Calculated properties

r2SCAN gives tetragonal Ti₃Ru₂ (P4/mmm) a nearest neighbours (Ti–Ru) of 2.64 Å and a nearest neighbours (Ti–Ti) of 2.84 Å.

r2SCAN gives Ca2Pd5P2 (P4/mmm) a nearest neighbours (P–P) of 2.19 Å, a nearest neighbours (Pd–P) of 2.39 Å and a nearest neighbours (Ca–Pd) of 2.93 Å.

r2SCAN+rVV10 predicts that ZnAu2F8 (C2/m) has a nearest neighbours (Au–F) of 1.91 Å and a nearest neighbours (Zn–F) of 1.96 Å.

r2SCAN predicts that monoclinic Ca₅In (C2/m) has a nearest neighbours (Ca–In) of 3.26 Å and a nearest neighbours (Ca–Ca) of 3.68 Å.

r2SCAN gives Mg3PdIn2 (Cmmm) a nearest neighbours (Mg–Pd) of 2.78 Å and a nearest neighbours (Mg–In) of 2.91 Å.

r2SCAN gives orthorhombic V₃SiC (Cmcm) a nearest neighbours (V–C) of 1.99 Å and a nearest neighbours (V–Si) of 2.46 Å.

r2SCAN predicts that orthorhombic LaNi₂Cu₁₀ (Fmmm) has a nearest neighbours (Cu–Cu) of 2.40 Å, a nearest neighbours (Ni–Ni) of 2.40 Å, a nearest neighbours (Ni–Cu) of 2.42 Å and a nearest neighbours (La–Cu) of 3.00 Å.

r2SCAN predicts that hexagonal Co₃Si (P6₃/mmc) has a nearest neighbours (Co–Co) of 2.42 Å and a nearest neighbours (Co–Si) of 2.46 Å.

r2SCAN predicts that monoclinic Ca₈PdAu₂ (C2/m) has a nearest neighbours (Ca–Au) of 3.01 Å and a nearest neighbours (Ca–Pd) of 3.02 Å.

r2SCAN predicts that tetragonal SrRhIrP₂ (I4̄m2) has a nearest neighbours (Ir–P) of 2.35 Å, a nearest neighbours (Rh–P) of 2.35 Å and a nearest neighbours (Sr–P) of 3.26 Å.

r2SCAN gives La2Rh4Ga3 (Cmce) a nearest neighbours (Rh–Ga) of 2.53 Å and a nearest neighbours (La–Rh) of 2.85 Å.

r2SCAN predicts that rhombohedral PdPt₂In₄ (R3̄m) has a nearest neighbours (Pt–In) of 2.69 Å and a nearest neighbours (Pd–Pt) of 2.77 Å.